Simulation summary

Within PET-OMat-S (machine-learned potential), CuPtNi₂Al₄ (C2/m) is found to have a volume of 13 A^3/atom.

Sc₄Cu₃Ag₃ (Amm2) was studied in DFT-r2SCAN, where its volume equals 17 A^3/atom.